According to vdW-DF-C09, Hf3C2N in P-3m1 (+1.8% shear strain between [0001] and [1-100]) has a density of states within about 0.2 eV of the Fermi level of 0.159 states/eV per atom, an energy relative to the unstrained cell of 2.626 meV/atom and a shear stress of 3.864 GPa.
At the TPSS level, Pb3SnCGe3 in P3m1 shows a density of states within about 0.2 eV of the Fermi level of 0.257 states/eV per atom.
According to r2SCAN+SOC, GaAl2SrSi in I4mm has a density of states within about 0.2 eV of the Fermi level of 0.433 states/eV per atom.
According to MVS, TiFe2Co2Au in Imm2 (-1% biaxial strain in the (001) plane) (remark: doubtful) has a density of states within about 0.2 eV of the Fermi level of 0.592 states/eV per atom, a spin polarisation near the Fermi level of -35.85 % and a largest spin moment on one atom of 2.763 μB.
According to DFT-PBEsol, TiTaWPt in F-43m has a density of states within about 0.2 eV of the Fermi level of 0.917 states/eV per atom, a mean Fermi velocity of 3.419 10⁵ m/s, a shear modulus (Hill average) of 89.96 GPa, a Young's modulus (Hill average) of 239.8 GPa, an elastic constant C11 of 334.8 GPa and an elastic constant C12 of 191.2 GPa.
At the DFT (LDA) level, nickel germanide in P4/nmm (-4.5% biaxial strain in the (110) plane, other dimensions held) shows a density of states within about 0.2 eV of the Fermi level of 0.308 states/eV per atom and a mean Fermi velocity of 5.817 10⁵ m/s.
According to hybrid DFT (HSE06), Ru2WNbTa2 in Cmmm (at 15 GPa) has a density of states within about 0.2 eV of the Fermi level of 0.356 states/eV per atom.
At the BEEF-vdW level, SnIn3La2 in Cm shows a density of states within about 0.2 eV of the Fermi level of 0.696 states/eV per atom.
At the r2SCAN-L level, TaSi in Pnma shows a density of states within about 0.2 eV of the Fermi level of 0.506 states/eV per atom.
At the DFT-PBEsol level, Co3ZrSi2 in P6/mmm shows a density of states within about 0.2 eV of the Fermi level of 0.613 states/eV per atom, a shear modulus (Hill average) of 139.1 GPa, a Young's modulus (Hill average) of 344.5 GPa, an elastic constant C11 of 397.9 GPa, an elastic constant C12 of 95.79 GPa and an elastic constant C13 of 137.3 GPa.
According to HISS, GeNb3C3Sn in Amm2 has a density of states within about 0.2 eV of the Fermi level of 0.228 states/eV per atom.
At the MS1 level, Pb2Mn in I4/mcm (+3% shear strain between [110] and [001]) shows a density of states within about 0.2 eV of the Fermi level of 0.547 states/eV per atom and a largest spin moment on one atom of 4.025 μB.